First-principles data

[PBEsol] antipolar ZrO2 (Pbca, No. 61) with 1.56% C occupancy of the anion positions and 1.56% of the O positions unoccupied to compensate, no applied stress or strain, modeled with a Zr32CO62 cell (remark: not checked against measurements): minimum pseudocubic lattice parameter = 5.029 Å, intermediate edge length of the pseudocubic cell = 5.094 Å, longest pseudocubic lattice parameter = 5.249 Å
[r2SCAN] tetragonal (P42/nmc) ZrO2 with Ga on 3.12% of the cation sites and V on 3.12% of the cation sites, stress-free, one quasi-random Zr30GaVO64 cell (remark: not checked against measurements): minimum pseudocubic lattice parameter = 5.084 Å, intermediate edge length of the pseudocubic cell = 5.087 Å, longest pseudocubic lattice parameter = 5.227 Å
[PBEsol] antipolar orthorhombic (Pbca) ZrO2 with Ca on 6.25% of the cation sites and compensating vacancies on 3.12% of the O sites, clamped to the polar phase's (001) plane at -2% biaxial strain, in its own lowest orientation, one quasi-random Zr30Ca2O62 cell (remark: not checked against measurements): minimum pseudocubic lattice parameter = 4.977 Å, intermediate edge length of the pseudocubic cell = 5.102 Å, longest pseudocubic lattice parameter = 5.285 Å
[r2SCAN+rVV10] P42/nmc tetragonal HfO2:(Y,H), Y on 3.12% of cation sites, H on 1.56% of anion sites, stress-free, Hf31YO63H SQS supercell, one configuration (remark: not checked against measurements): minimum pseudocubic lattice parameter = 5.054 Å, intermediate edge length of the pseudocubic cell = 5.054 Å, longest pseudocubic lattice parameter = 5.178 Å
[LDA] HfO2 + 12.5 at.% Al (cation basis), orthorhombic Pbca, antipolar, with 3.12% of O sites empty to balance the dopant charge, in-plane lattice fixed to the polar phase's (001) plane at +2% biaxial strain, most stable orientation of this phase, one Hf28Al4O62 special quasirandom structure (remark: not checked against measurements): minimum pseudocubic lattice parameter = 4.821 Å, intermediate edge length of the pseudocubic cell = 5.035 Å, longest pseudocubic lattice parameter = 5.286 Å
[r2SCAN] antipolar Hf0.5Zr0.5O2 (Pbca, No. 61) with 3.12% N occupancy of the anion positions and 1.56% of the O positions unoccupied to compensate, in-plane lattice fixed to the polar phase's (001) plane at -2% biaxial strain, most stable orientation of this phase, one Hf16Zr16O61N2 special quasirandom structure (remark: not checked against measurements): minimum pseudocubic lattice parameter = 4.952 Å, intermediate edge length of the pseudocubic cell = 5.157 Å, longest pseudocubic lattice parameter = 5.262 Å
[HSE06] yttrium and fluorine co-doped monoclinic Hf0.5Zr0.5O2 (P21/c) with cation-site and anion-site dopant fractions of 12.5% and 6.25% respectively, stress-free, Hf14Zr14Y4O60F4 SQS supercell, one configuration (remark: not checked against measurements): minimum pseudocubic lattice parameter = 5.196 Å, intermediate edge length of the pseudocubic cell = 5.209 Å, longest pseudocubic lattice parameter = 5.353 Å
[r2SCAN] antipolar o-HfO2 (Pbca) with 6.25% of cation sites occupied by Sr and 6.25% by W, stress-free, Hf28Sr2W2O64 SQS supercell, one configuration (remark: not checked against measurements): minimum pseudocubic lattice parameter = 5.039 Å, intermediate edge length of the pseudocubic cell = 5.094 Å, longest pseudocubic lattice parameter = 5.240 Å
[LDA] antipolar HfO2 (Pbca, No. 61) with 1.56% C occupancy of the anion positions and 1.56% of the O positions unoccupied to compensate, no applied stress or strain, modeled with a Hf32CO62 cell (remark: not checked against measurements): minimum pseudocubic lattice parameter = 4.954 Å, intermediate edge length of the pseudocubic cell = 5.023 Å, longest pseudocubic lattice parameter = 5.178 Å
[LDA] antipolar o-Hf0.5Zr0.5O2 (Pbca) with 6.25% of cation sites occupied by La and 6.25% by P, stress-free, Hf14Zr14La2P2O64 SQS supercell, one configuration (remark: not checked against measurements): minimum pseudocubic lattice parameter = 5.064 Å, intermediate edge length of the pseudocubic cell = 5.067 Å, longest pseudocubic lattice parameter = 5.198 Å
[r2SCAN+rVV10] HfO2 in the polar orthorhombic phase (space group Pca2_1, No. 29) with uncompensated V_O on 1.56% of O sites, Hf32O63 cell, energetically most favorable orientation of this phase when held to the polar phase's (001) plane at 0% equibiaxial strain (remark: not checked against measurements): minimum pseudocubic lattice parameter = 5.017 Å, intermediate edge length of the pseudocubic cell = 5.035 Å, longest pseudocubic lattice parameter = 5.230 Å
[PBEsol] antipolar o-Hf0.5Zr0.5O2 (Pbca) with 9.38% of cation sites occupied by La and 9.38% by P, stress-free, Hf13Zr13La3P3O64 SQS supercell, one configuration (remark: not checked against measurements): minimum pseudocubic lattice parameter = 5.097 Å, intermediate edge length of the pseudocubic cell = 5.115 Å, longest pseudocubic lattice parameter = 5.309 Å
[PBEsol] P42/nmc tetragonal ZrO2:(Sc,H), Sc on 6.25% of cation sites, H on 3.12% of anion sites, stress-free, Zr30Sc2O62H2 SQS supercell, one configuration (remark: not checked against measurements): minimum pseudocubic lattice parameter = 5.064 Å, intermediate edge length of the pseudocubic cell = 5.064 Å, longest pseudocubic lattice parameter = 5.163 Å
[r2SCAN] Al,Ta-codoped polar orthorhombic HfO2 (Pca2₁) with 6.25% Al and 6.25% Ta on the cation sites, in-plane lattice fixed to the polar phase's (001) plane at -2% biaxial strain, most stable orientation of this phase, one Hf28Al2Ta2O64 special quasirandom structure (remark: not checked against measurements): minimum pseudocubic lattice parameter = 4.891 Å, intermediate edge length of the pseudocubic cell = 5.151 Å, longest pseudocubic lattice parameter = 5.269 Å
[r2SCAN+rVV10] Al,Ta-codoped polar orthorhombic Hf0.5Zr0.5O2 (Pca2₁) with 6.25% Al and 6.25% Ta on the cation sites, in-plane lattice fixed to the polar phase's (001) plane at 0% biaxial strain, most stable orientation of this phase, one Hf14Zr14Al2Ta2O64 special quasirandom structure (remark: not checked against measurements): minimum pseudocubic lattice parameter = 4.998 Å, intermediate edge length of the pseudocubic cell = 5.039 Å, longest pseudocubic lattice parameter = 5.252 Å
[LDA] antipolar orthorhombic (Pbca) Hf0.5Zr0.5O2 with Mg on 3.12% of cation sites, compensating vacancies on 1.56% and uncompensated vacancies on 1.56% of O sites, stress-free, Zr16Hf15MgO62 SQS supercell, one configuration (remark: not checked against measurements): minimum pseudocubic lattice parameter = 4.971 Å, intermediate edge length of the pseudocubic cell = 5.023 Å, longest pseudocubic lattice parameter = 5.169 Å